Computed values

When In1 Li1 Te2 [No. 156] (biaxially strained by +1.5% in the (0001) plane) is calculated with LAK, the V/N is 36 Å³/atom.
We ran DFT (PBEsol) on B1 Cd1 Na1 O3 [No. 15] and found that its formation energy per atom is -1.8 eV/atom.
We ran PW91 on Pt7GeSi [P3m1] and found that its D(E) averaged from about 0.2 eV below to about 0.2 eV above EF is 0.490 states/eV per atom.
When Re7 W3 [No. 156] is calculated with MACE-MPA-0 (machine-learned potential), the minimum optical phonon frequency ω_min at the Γ point (imaginary modes negative) is -33.55 cm⁻¹.
We ran DFT (LDA) on SiCO4 [Cmmm] and found that its unit-cell edge length a is 5.829 angstrom and its crystal density is 4.110 g/cm3.
When Ag1 Bi1 Cs2 F6 [No. 225] is calculated with DFT (LDA), the crystal density is 6.112 g/cm3, the mean nearest-neighbour (NN) spacing is 2.436 angstrom, the unit-cell edge length a is 9.114 angstrom and the average of the 6 shortest interatomic distances from the Ag site is 2.331 angstrom.
We ran rVV10 on Hf1 Se2 Sn1 Te2 [No. 10] (using the HfPtSe2Te2 cell parameters) and found that its mean nearest-neighbour (NN) spacing is 2.782 angstrom and its average of the 6 shortest interatomic distances from the Sn site is 2.892 angstrom.
When Ag1 Co1 Ni1 [No. 156] (-0.75% uniaxial deformation along [0001]) is calculated with DFT (r2SCAN) (remark: doubtful), the D(E) averaged from about 0.4 eV below to about 0.4 eV above EF is 0.910 states/eV per atom and the maximum atom-resolved spin moment is 1.963 Bohr magnetons.
We ran PBE+D3(BJ)-ATM on ordered In0.25Ga0.25Al0.5N [No. 187] (pressurized to 4 GPa) and found that its average electron effective mass is 0.18 mₑ.
We ran DFT (r2SCAN) on V2Fe7Pb4O17 [P1] and found that its net magnetic moment μ is 0.2 μB/atom.
When ordered Sn0.25Si0.75 [No. 115] (biaxially strained by +1% in the (110) plane) is calculated with DFT (PBE), the E_strained − E_unstrained is 1.768 meV/atom and the mean biaxial stress (tension positive) is 1.229 GPa.
We ran SCAN on ordered Ga0.2Al0.8P [No. 44] and found that its V/N is 20 Å³/atom.
When In2AlP3 [I-4m2] is calculated with DFT (LDA), the calculated energy gap is 1.4 eV.
We ran DFT (PBE) on N2 O1 Si1 Ti1 [No. 9] (using the GeSiN2O cell parameters) and found that its minimum optical phonon frequency ω_min at the Γ point (imaginary modes negative) is 162.9 cm⁻¹, its direction-averaged optical dielectric constant is 4.909 and its long-wavelength refractive index n∞ averaged over polarisation directions is 2.216.
We ran DFT (PBE) on N2 V1 W1 [No. 164] (remark: without LO-TO splitting) and found that its highest-frequency Γ mode without LO–TO splitting is 605 cm⁻¹.
We ran LAK on Mo3 Se8 V1 [No. 44] and found that its D(E) averaged from about 0.4 eV below to about 0.4 eV above EF is 0.314 states/eV per atom.
When TiSi3O8 [Cmmm] is calculated with DFT (PBE), the calculated energy gap is 1.8 eV.
We ran PBE+SOC on ZrMoSi2 [R-3m] and found that its D(E) averaged from about 0.2 eV below to about 0.2 eV above EF is 0.659 states/eV per atom and its avg. Fermi velocity vF is 3.212 10⁵ m/s.
When C3 Si1 Zr2 [No. 8] is calculated with PET-OMat-S (machine-learned potential), the V/N is 12 Å³/atom.
When Ca1 Cs2 O12 V4 [No. 123] is calculated with TPSS, the formation energy per atom is -2.4 eV/atom.
When O5 Ta1 V1 [No. 25] ([010]–[001] shear strain: +4.5%) is calculated with DFT (LDA), the average electron effective mass is 2.05 mₑ.
When β-quartz SiO2 (+2% uniaxial deformation along [0001]) is calculated with non-SCC DFTB (tight binding), the E_strained − E_unstrained is 1.609 meV/atom and the uniaxial tensile stress (negative in compression) is 2.034 GPa.
We ran DFT (PBE) on Cu2AsBr [P3m1] and found that its D(E) averaged from about 0.2 eV below to about 0.2 eV above EF is 0.381 states/eV per atom and its avg. Fermi velocity vF is 4.789 10⁵ m/s.
When C3 Sn5 [No. 8] is calculated with DFT (r2SCAN), the average of the 4 shortest interatomic distances from the C site is 2.283 angstrom.